A nanosheet of ordered Sn$_{0.5}$Ge$_{0.5}$S$_{0.5}$Se$_{0.5}$ (Pm, No. 6) (2 layers) was studied in GGA-PBE (remark: doubtful), where its conduction band minimum below the vacuum level equals 4.09 eV.